Simulation summary

Task: estimate the transition-state theory on r²SCAN+rVV10 result for the reaction Si-N + HF → Si-F + H-N of one molecule with one Si-N bond in a-SiCN:H with 39 at.% H (modeled as Si36N22C28H54) (one representative bond, length 1.77 Å, reacting Si center with 1 N and 3 C neighbors, departing N with 3 Si at 113° and 119° relative to the bond) (remark: not checked against measurements; the glass is a bond-switching model; the highest of 2 saddles; no tunnelling or back reaction).
Answer: log10 prefactor (s⁻¹, incl. ZPE term, 25 °C) 12.3, log₁₀ of the elementary-step rate constant in s⁻¹ once the molecule has reached the bond, at 400 °C 1.3, log10 of the number of reactions per bond per second at 400 °C when equilibrated with the gas at 1 bar -1.3, log10 prefactor (s⁻¹, incl. ZPE term, 400 °C) 12.2, log₁₀ of the elementary-step rate constant in s⁻¹ once the molecule has reached the bond, at 900 °C 5.9 and log10 of the number of reactions per bond per second at 900 °C when equilibrated with the gas at 1 bar 1.6